Calculated properties

tetragonal In2GeSe in I-42d, temperature: 300, doping: 20 / r²SCAN / n-type PF_best/PF_worst at 300 K and the optimal doping for the best axis 1.0 / N_v*K* for holes (p = 10²⁰ cm⁻³, T = 300 K) 3.8 / best-to-worst-axis S²σ ratio at 300 K, at the hole concentration that maximizes the best-axis S²σ 1.1
monoclinic MgHg2Te3 in Cc, temperature: 300, doping: 20 / r²SCAN / n-type PF_best/PF_worst at 300 K and the optimal doping for the best axis 1.1 / N_v*K* for holes (p = 10²⁰ cm⁻³, T = 300 K) 1.7 / best-to-worst-axis S²σ ratio at 300 K, at the hole concentration that maximizes the best-axis S²σ 1.0